Calculated properties

[DFT-r2SCAN] α-Al2O3 [No. 167], Se atom occupying an O lattice site, total magnetic moment 0 μB for q = +6 and 1 μB for q = +5 (remark: it has rearranged away from the named sites; an unsure charge correction; one charge would lose its carrier to a band; this method missed its lab check): transition level above valence band (+6/+5) = -0.70 eV, transition level below conduction band (+6/+5) = 7.85 eV
[DFT-r2SCAN] interstitial H at the 52.2° Σ75 asymmetric GB in bcc Mo with (3 -4 0)/(2 -11 10) planes, stability rank 2 (of 210 sites, from the most stable down) by ML interatomic potential, 0.67 solute atoms per nm² of area: shortest H-Mo distance = 1.93 Å, Bader charge of the H solute = -0.48 e, Voronoi volume of the H solute = 11.6 Å³
[HSE06 on r2SCAN geometries] amorphous In-Ga-Zn-O (In:Ga:Zn = 1:1:2), O atom (bonded to 1 Ga and 2 Zn; 3.24 Å from the defect) at an O vacancy holding one H (charge +1; as H on metal; the missing O was bonded to 2 In and 2 Zn; nearest metals Zn at 1.9 Å, In at 2.1 Å, In at 2.5 Å, Zn at 3.0 Å and Ga at 3.4 Å) (remark: such values missed their lab check; a learned potential made the glass): quadrupole coupling C_Q of ¹⁷O = 3.62 MHz
[DFT-r2SCAN] amorphous In-Zn-O with In:Zn = 1:3, O atom (bonded to 1 In and 3 Zn; 2.63 Å from the defect) at an O vacancy (charge +2; the missing O was bonded to 3 In and 1 Zn; nearest metals In at 2.0 Å, In at 2.2 Å, In at 2.6 Å, Zn at 2.8 Å and Zn at 2.9 Å) (remark: not checked against measurements; a learned potential made the glass; includes a lasting rearrangement of the glass; without the cell's charged background, about 0.2 eV higher per unit of positive charge; with the core hole its sign may differ): initial-state O 1s binding-energy shift (relative to its element's mean in the defect-free film) = 0.37 eV, initial-state O 1s binding-energy shift (relative to the same atom without the defect) = 0.22 eV
[a collision-limit estimate on ωB97M-V//PBE0-D3(BJ)] gas-phase reaction [Zn(SiH3)2]2 → 2 Zn(SiH3)2 (remark: not checked against measurements; at the collision or kT/h limit): log10 of an upper bound on the high-pressure rate constant in s⁻¹ (200 °C) = 13.0, log10 of an upper bound on the high-pressure rate constant in s⁻¹ (300 °C) = 13.1, log10 of an upper bound on the high-pressure rate constant in s⁻¹ (400 °C) = 13.1
[DFT-r2SCAN] barium magnesium silicide (BaMg4Si3) [No. 123], structure optimized with r2SCAN: ballistic conductance per area (across the (001) plane) = 0.0482 ×10¹⁵ S/m², ballistic conductance per area (across the (100) plane) = 0.0676 ×10¹⁵ S/m², ballistic conductance per area (across the (110) plane) = 0.0716 ×10¹⁵ S/m², ballistic conductance per area (across the (101) plane) = 0.0678 ×10¹⁵ S/m², ballistic conductance per area (across the (111) plane) = 0.0699 ×10¹⁵ S/m²
[DFT-r2SCAN] cubic diamond (C), vanadium on a lattice site, electrically neutral, paramagnetic with 1 unpaired e⁻ (remark: rough, as its electronic state depends on the k-points): distance from V to C (the 4 nearest C) = 1.81 Å, stretching force constant between V and C (the 4 nearest C) = 29.2 eV/Å²
[ωB97M-V//ωB97X-D3(BJ)] gaseous IrMe(CO)3, name: tricarbonyl(methyl)iridium: change in the cation's energy on relaxing from the neutral's geometry = -0.20 eV, change in the anion's energy on relaxing from the neutral's geometry = -0.14 eV
[harmonic transition-state theory on RPBE//rev-vdW-DF2] the reaction SiF3* → SiF2* + F* on Ni/Si-terminated NiSi(010) (axes b < a < c): log10 of the forward rate constant in s⁻¹ (200 °C) = 7.6, log10 of the forward rate constant in s⁻¹ (300 °C) = 8.5, log10 of the forward rate constant in s⁻¹ (400 °C) = 9.1, log10 of the backward rate constant in s⁻¹ (300 °C, per site at unit coverages) = 6.4
[HSE06 on r2SCAN geometries] amorphous InGaZnO4 quenched at 270 K/ps, In atom (bonded to 5 O; 3.93 Å from the defect) at an O vacancy (charge +2; the missing O was bonded to 1 In, 1 Ga and 2 Zn; nearest metals Ga at 2.2 Å, In at 2.4 Å, Zn at 2.7 Å, Zn at 2.9 Å and Ga at 3.3 Å) (remark: such values missed their lab check, which had only other elements; a learned potential made the glass): quadrupole coupling C_Q of ¹¹⁵In = 230 MHz
[ωB97M-V//ωB97X-D3(BJ)] the gas-phase dissociative ionization e⁻ + Mo(EtCp)(CO)2 → Mo(CO)2 + EtCp⁺ + 2 e⁻ (remark: not checked against measurements; a ground state's spin is unsure): thermochemical threshold energy at 0 K = 12.41 eV
[r2SCAN+rVV10//rev-vdW-DF2] the reaction CCHCHCCHC* → CHCCHCHC* + C* on Rh(111) (remark: the same calculation in rev-vdW-DF2 missed its lab check; the slab's lower magnetic state isn't used): activation barrier from the adsorbed reactant = 1.43 eV
[ωB97M-V//ωB97X-D3(BJ)] gaseous SiMe(NH2)3, name: triamino(methyl)silane: change in the cation's energy on relaxing from the neutral's geometry = -0.63 eV
[DFT-HSE06] NH-decorated oxygen vacancy close to the a-SiO2/a-InGaZnO4 interface in model 2, 1.3 Å deep in a-InGaZnO4, measured from interface 2 (remark: one site in one model): net spin moment (charge state +1) = 1 μB, largest Hirshfeld spin of one atom, on N (charge state +1) = 0.61 μB
[LC-ωPBE-D3(BJ)/SMD//B3LYP-D4] breaking of the Ge-O bond in a cluster model of SiGe, GeH2(SiH3)-OH, on reaction with F⁻ in the aqueous phase, 3 additional explicit H₂O, etchant at 1 mol L⁻¹, alternative pathway (associative) rather than the lowest found (remark: this method missed its lab check; rough, as a constrained structure stands in for a saddle): Gibbs energy barrier at 25 °C (largest rise from the reactants or any minimum reached first) = 91.2 kJ/mol
[ωB97M-V with measured sublimation enthalpies and rev-vdW-DF2's formation energy of the solid] process that consumes Mo(PF3)6(g), 2 SiCl4(g) and 4 H2(g) to deposit MoSi2(s) and evolve 6 PF3(g) and 8 HCl(g) (remark: this method missed its lab check): reaction enthalpy at 298 K = 6.92 eV
[rev-vdW-DF2 on r2SCAN+rVV10 geometries] lone Ag adatom on a suspended 1H-MoS2 sheet, one layer thick, with a 21.8° tilt boundary of pentagons and heptagons with S-S bonds (remark: the same calculation in r2SCAN+rVV10 missed its lab check; the path didn't fully converge): energy relative to the free atom (at the transition state for passing through) = -0.28 eV, energy relative to an adatom on the pristine sheet (at the transition state for passing through) = 0.43 eV
[DFT-r2SCAN] amorphous In-Ga-Zn-O (In:Ga:Zn = 1:2:1), Zn atom (bonded to 4 O; to 5 O without the defect; 2.57 Å from the defect) at an O vacancy (charge 0; the missing O was bonded to 1 In, 2 Ga and 1 Zn; nearest metals Ga at 1.6 Å, In at 1.7 Å, Ga at 2.5 Å, Zn at 2.6 Å and In at 3.8 Å) (remark: such values missed their lab check; a learned potential made the glass; the sign means little, as η is near 1): quadrupole coupling C_Q of ⁶⁷Zn = 13.4 MHz, field-gradient asymmetry η = 0.98
[transition-state theory on HSE06-D3(BJ)//r2SCAN+rVV10] amorphous SiO2 film surface with an areal OH density of 4.1/nm², reaction O-H* + MoCl5 → O-MoCl4* + HCl at a full inhibitor layer of butyl(dimethylamino)dimethylsilane (bound by SiMe2(nBu)(NMe2) + H* → SiC6H15* + C2H7N; 2.1 per nm²), supercell area 1.45 nm², p_gas = 10 Pa (remark: not checked against measurements; from a constrained structure, not a true saddle; one patch of a glass that a learned potential made; the slab has a lower form; with estimated vibrations): log10 of the net rate per site in s⁻¹, ignoring competing reactions (250 °C) = -4.7, log10 of the net rate per site in s⁻¹, ignoring competing reactions (400 °C) = -3.8, log10 of the net rate per site in s⁻¹, ignoring competing reactions (550 °C) = -3.2
[r2SCAN+SOC + Boltzmann transport with a constant mean free path] Ni3Sn2 [Pnma], r2SCAN structure, axes b < a < c (remark: the same calculation in r2SCAN missed its lab check): ordinary weak-field Hall coefficient at 295 K (negative if electron-like) (field along a) = 1.45 ×10⁻¹⁰ m³/C, ordinary weak-field Hall coefficient at 295 K (negative if electron-like) (field along b) = 2.83 ×10⁻¹⁰ m³/C, ordinary weak-field Hall coefficient at 295 K (negative if electron-like) (field along c) = 0.155 ×10⁻¹⁰ m³/C, ordinary weak-field Hall coefficient at 295 K (negative if electron-like) (averaged over directions) = 1.48 ×10⁻¹⁰ m³/C
[rev-vdW-DF2] decomposition of the HI adsorbate to H and I adatoms on copper (111) (remark: not checked against measurements): reaction energy (each species adsorbed separately) = -1.59 eV
[r2SCAN+rVV10] hydroxylated rutile SnO2(110), with 4.7 terminal OH and 4.7 bridging OH per nm², surface O atom (bonded to Sn, and to Mo of the adsorbate; 0.1 Å above the adsorbate-free surface's top heavy atom) beside the adsorbed product of the step O-H* + MoO2Cl2 → O-MoO2Cl* + HCl, adsorption density 0.78 nm⁻² (remark: the product may have lower forms): bond length O-Sn = 2.03 Å, bond length O-Mo (to the adsorbate) = 1.81 Å
[ωB97M-V//ωB97X-D3(BJ)] gas-phase dissociation RuCpMe(CO)⁺ → RuCpMe + CO⁺ (remark: not checked against measurements): dissociation energy at 0 K = 8.78 eV
[transition-state theory on rev-vdW-DF2//r2SCAN+rVV10] clean (0001) surface of ruthenium, reaction Ru(chd)(CO)3 → Ru(chd)(CO)3* (between the inhibitors; Ru(chd)(CO)3 = tricarbonyl(1,3-cyclohexadiene)ruthenium) at a full inhibitor layer of 3-hexyne (bound by hexyne → C6H9* + ½ H2; 3.2 per nm²), less one molecule per cell,, supercell area 1.57 nm², p_gas = 10 Pa (remark: not checked against measurements; from a constrained structure, not a true saddle; the inhibitors move aside, over an unknown barrier; the top may be a constrained point on the way into the layer; with estimated vibrations): Arrhenius activation energy of the reaction from the adsorbed state (250 °C) = 0.63 eV, log10 of the rate constant of the reaction from the adsorbed state in s⁻¹ (250 °C) = 4.6, log10 of the reaction probability per collision (250 °C) = -9.8